Computed values

1. InGaZnO4 in a low-density amorphous state at 5.53 g/cm³, O atom (neighbours Ga at 1.91 Å (which has 4 O), Zn at 1.98 Å (4 O), Zn at 2.06 Å (4 O), In at 2.27 Å (5 O); 2.33 Å from the defect) at an O vacancy (charge +2; the missing O was bonded to 1 Ga and 2 Zn; nearest metals Zn at 2.2 Å, Ga at 2.3 Å, Zn at 2.5 Å, Zn at 3.1 Å and Ga at 3.7 Å), 1 eV broadening, energy scale calibrated to ZnO's measured peak: r²SCAN with a full core hole (remark: such values missed their lab check; a learned potential made the glass) O K-edge absorption threshold (taken at a cross-section of 0.25 Mb) 532.67 eV, normalized first moment of the O K-edge XAS spectrum over 528–548 eV 538.25 eV, oxygen K-edge absorption peak energy (1st of 2 peaks) 534.5 eV, O K-edge absorption peak energy (2nd of 2 peaks) 543.6 eV